Compound, Space group, System, Theory, Specific surface energy [J/m^2]
TaPbS2 (11-20) surface, No. 194, d_slab = 8.2 Å, MACE-MPA-0 (machine-learned potential), 0.98